Calculated properties

At the DFT-PBE level, SiTiN2 [R-3m] (remark: doubtful) shows a ⟨v_F⟩ of 3.560 10⁵ m/s.

At the DFT-PBEsol level, CrB-type CaSi (remark: doubtful) shows a ⟨v_F⟩ of 3.497 10⁵ m/s.

According to PW91, SnSb [P4/mmm] (remark: doubtful) has a ⟨v_F⟩ of 11.29 10⁵ m/s.

At the DFT-PBEsol level, MgSn [Pmmn] (remark: doubtful) shows a ⟨v_F⟩ of 8.983 10⁵ m/s.